Task: estimate the PBEsol at r²SCAN's lattice result for interstitial O (O_i) in hexagonal La2O3 [P-3m1, no. 164] (charge 0, 6-fold O site, Ci symmetry slightly distorted from C_2h).
Answer: bond length r(O–O) in the defect center 1.452 Å

Q: What does DFT (PBEsol) give for a Ta vacancy neighboring Mo incorporated on the Ta sublattice (V_Ta–Mo_Ta) in WC-type TaN (lowest-energy state along the hop path) (remark: not checked against measurements)?
A: The m_loc (solute) is 0.0 Bohr magnetons and the ΔM_tot (defective minus pristine cell) is 0.0 Bohr magnetons.

Task: estimate the r²SCAN-D4//ωB97X-D3(BJ) result for the gas-phase addition RuO4 + SiCl(CH3)3 → RuO3(Si(CH3)3(O))Cl (remark: not checked against measurements).
Answer: ΔH‡(298 K) relative to separated reactants on the singlet surface 126.0 kJ mol⁻¹

Q: What does DFT-LDA give for Sn-substituted perovskite BaZrO3 (2 Sn on Zr sites per 8 formula units) (one quasi-random cell, stress-free, space group Cmcm, pseudocubic axes a ≤ b ≤ c) (remark: not checked against measurements)?
A: The length of lattice vector a is 4.129 Å, the length of lattice vector b is 4.129 Å, the cell parameter along the c axis is 4.134 Å, the unit-cell volume per formula unit (V/Z) is 70.50 Å3, the mean interoctahedral B–X–B bond angle is 172.2 deg and the largest departure of a unit-cell angle from 90° is 0.1 deg.